Computed values

Task: estimate the TM result for monoclinic ordered AgInS0.5TeSe0.5 (space group C2) (remark: doubtful: this method may have relaxed the cell to another structure than the given one).
Answer: E_f -0.3 eV atom⁻¹

Task: estimate the r2SCAN+D3(BJ)+SOC result for neutral Pd on the Ir site in monoclinic IrPt4Pd3 (space group C2/m) (32 atoms per supercell).
Answer: N(E) within ~0.4 eV of EF 1.344 states/eV per atom

Q: What does MACE-MPA-0 (machine-learned potential) give for monoclinic Fe2Pd8Al (space group C2/m)?
A: The bulk modulus B0 is 157 GPa.

Q: What does GGA-PBEsol give for the (001) surface of Ti6Co5Cu (space group Immm) (18.8 Å film)?
A: The N(E) within ~0.2 eV of EF is 0.988 states/eV per atom, the DOS spin polarization near EF is 15.33 % and the maximum local spin moment is 0.771 μB.

Task: estimate the r²SCAN result for neutral Ga on the Sc site (site 1 of 2) in tetragonal ordered Sc0.375Ga0.375Al0.25N (space group P-4) (32 atoms per supercell).
Answer: average outward displacement of the defect's nearest neighbors -0.092 Å and maximum host-atom displacement Δr_max 0.102 Å

Q: What does GGA-PBEsol give for neutral N on the C site in trigonal Hf2ZrC2N (space group P-3m1) (24 atoms per supercell)?
A: The N(E) within ~0.4 eV of EF is 0.195 states/eV per atom.

Task: estimate the HSE result for Fe2PtNi (space group I-4m2).
Answer: total magnetic moment per atom 1.9 μB per atom

Q: What does SCAN give for a neutral O interstitial in hexagonal HfRhSn (space group P-62c) (36 atoms per supercell)?
A: The N(E) within ~0.4 eV of EF is 0.287 states/eV per atom.

Task: estimate the GGA-PBEsol result for Cs2Ti2Te3Se (space group P1).
Answer: Hill-averaged shear modulus GH 6.01 GPa, Hill-averaged Young's modulus 15.63 GPa, highest phonon frequency at q = 0 for the cell used in the calculation 328.1 cm⁻¹, maximum local spin moment 0.818 μB, mixing energy relative to CsTiTe2 and CsTiSe2 in the C2/c structure 3.234 meV per atom and polycrystalline Poisson's ratio ν (Hill average) 0.300

Task: estimate the GGA-PBEsol result for a neutral Ni-site vacancy in orthorhombic VRuCoNi (space group Pmmm) (32-atom cell, chemical potentials of the pure elements).
Answer: E_form 2.6 eV

Q: What does r²SCAN give for a N-for-C substitution in hexagonal TiCrC2 (space group P63/mmc) (on 1 of 16 sublattice sites)?
A: The cell length a is 2.928 Å, the c lattice constant is 9.726 Å, the average bond length at the dopant site (7 nearest neighbors) is 2.123 Å and the volumetric strain based on volume per atom is -0.249 %.

Q: What does HSE give for a Pb-for-Cu substitution in monoclinic LaCuZr2N4 (space group P21/m) (on 1 of 4 sublattice sites) (remark: doubtful: it includes the strain energy of another functional's geometry)?
A: The substitution energy is 4.3 eV.